Task: estimate the G0W0 with the Bethe-Salpeter equation (from r²SCAN) result for rubidium niobate (RbNbO$_3$) (P4mm) (remark: estimated for the indirect exciton, with the direct one at 3.85 eV).
Answer: calculated G0W0+BSE optical gap 2.83 eV

Task: estimate the r²SCAN result for COs$_2$ReW$_2$ (P$\bar{6}$m2).
Answer: shear modulus of elasticity 223 GPa and Young's modulus of elasticity 561 GPa

Task: estimate the r²SCAN+rVV10 result for CrMnAsF (P4/nmm) (remark: the magnetic order is undecided).
Answer: magnetization M 0.00 μB per atom

Q: What does r²SCAN give for Lu$_2$O$_5$Ru (Pnma)?
A: The average volume per atom is 13.0 Å^3/atom.

Q: What does r²SCAN give for Al$_2$Mn (C2/c)?
A: The magnitude of the spin-spiral wave vector q is 450 ° per nm, the pitch length of the magnetic spiral is 8 angstrom and the angular deviation δθ from collinearity for the nearest twisted spin pair in the magnetic spiral is 65 °.

Task: estimate the r²SCAN+rVV10 result for zirconyl oxalate (ZrO(C$_2$O$_4$)) (Pnma).
Answer: density ρ 4.03 g/cm³, signed distance to the hull of all other phases (positive above) 70 meV/atom and atomization energy per atom 6.59 eV per atom

Task: estimate the r²SCAN result for the (113) surface plane of Co$_2$FeLi (P4/mmm).
Answer: surface formation energy 1.30 J/m²

Task: estimate the r²SCAN result for MoO$_6$Zn$_3$ (P1).
Answer: ΔH$_f$ -1.79 eV per atom

Q: What does r²SCAN+rVV10 give for Mo2SiO7 (P-1)?
A: The average volume per atom is 13.8 Å^3/atom.

Q: What does r²SCAN give for the (130) surface of Ti4BN2 (Cmcm)?
A: The surface formation energy is 2.10 J/m².

Q: What does HSE give for copper(II) oxide (CuO) (P4$_2$/m)?
A: The magnetization M is 0.00 μB per atom.

Task: estimate the r²SCAN result for the (100) surface plane of BiF$_6$KTl (P2$_1$/c) (remark: may be polar).
Answer: surface formation energy 1.20 J/m²

Q: What does r²SCAN+rVV10 give for InSb$_2$Sc (Pm) (spin-restricted)?
A: The average volume per atom is 29.5 Å^3/atom.

Task: estimate the diffusion Monte Carlo on cohesion (with LDA's fixed nodes, against r²SCAN) result for boron diselenide (BSe$_2$) (Pnma).
Answer: DMC correction to E$_{coh}$ -0.02 eV per atom

Q: What does r²SCAN+rVV10 give for Ag$_3$LaSb$_2$ (P$\bar{6}$m2)?
A: The ΔH$_f$ is -0.39 eV per atom.

Q: What does r²SCAN give for O$_4$Sr$_5$ (I4/m)?
A: The density ρ is 4.60 g/cm³, the signed distance to the hull of all other phases (positive above) is 94 meV/atom and the atomization energy per atom is 4.81 eV per atom.

Q: What does r²SCAN+U+rVV10 give for Cr$_2$Cu$_3$F$_{17}$ (P2/c)?
A: The bulk modulus B$_0$ is 38 GPa.

Q: What does r²SCAN give for Co$_2$N$_3$NbSr (P2$_1$/c)?
A: The ΔH$_f$ is -0.70 eV per atom.

Q: What does r²SCAN give for the (100) surface plane of Ca$_3$S$_5$Zn$_2$ (Pnma)?
A: The surface formation energy is 0.34 J/m².

Task: estimate the r²SCAN+U result for IrNi$_3$O$_5$ (C2/c) (remark: the magnetic order is undecided).
Answer: magnetization M 0.11 μB per atom

Q: What does r²SCAN give for GeInNi (Pnma)?
A: The density ρ is 8.10 g/cm³, the atomization energy per atom is 3.77 eV per atom and the N(E$_F$) is 0.296 per eV per atom.

Q: What does r²SCAN give for A15 Nb$_3$Os (Pm$\bar{3}$n)?
A: The bulk modulus B$_0$ is 237 GPa.

Task: estimate the r²SCAN result for Sc3O4 (Cc).
Answer: calculated E$_g$ (direct) 0.70 eV

Task: estimate the r²SCAN+U result for NiO$_2$Rb (I$\bar{4}$2d).
Answer: bulk modulus B$_0$ 66 GPa

Q: What does r²SCAN give for CuNiO$_3$ (Imm2) (remark: the magnetic order is undecided)?
A: The magnetization M is 0.22 μB per atom.

Q: What does r²SCAN give for Ba$_3$Ni$_2$O$_6$ (I4/mmm)?
A: The shear modulus of elasticity is 50.8 GPa and the Young's modulus of elasticity is 131 GPa.

Task: estimate the r²SCAN+D4 result for bismuth zinc titanate (Bi$_2$ZnTiO$_6$) (P2).
Answer: calculated E$_g$ 3.39 eV

Task: estimate the r²SCAN+U result for Co$_3$O$_{12}$RuSr$_4$ (Pnnm).
Answer: average volume per atom 11.8 Å^3/atom

Q: What does r²SCAN give for Ca$_2$GeP$_4$Pt (P1)?
A: The calculated E$_g$ is 0.30 eV.

Task: estimate the r²SCAN result for Cr$_2$N$_2$TiZn (P6$_3$/mmc).
Answer: average volume per atom 11.0 Å^3/atom

Task: estimate the HSE result for FeGa3N4 (P3m1).
Answer: calculated E$_g$ 2.81 eV

Task: estimate the r²SCAN result for ZnGaAlO4 (P3m1).
Answer: calculated E$_g$ (direct) 2.50 eV